{"compound": "4H-GaAs", "space_group": "P63mc", "method": "DEVSIM, from AMSET on HSE06's bands", "on-state current of the n-type transistor [μA/μm]": 1488}
{"compound": "NaAlO2", "space_group": "P21/c", "method": "DFT-PBEsol", "electronic contribution to the dielectric constant": 2.67, "frequency of the lowest-lying optic mode at the zone centre [cm^-1]": 82, "highest Γ-point phonon frequency including LO–TO splitting [cm^-1]": 915, "reciprocal effective permittivity for polarons (1/ε∞ − 1/ε0)": 0.222}
{"compound": "GaFeBi₂O₆", "space_group": "Pc, monoclinic", "method": "r²SCAN+U", "formation energy per atom [eV/atom]": -1.63}
{"compound": "InLiSeS", "space_group": "P3m1, trigonal", "method": "DFT-r2SCAN", "formation energy per atom [eV/atom]": -1.02}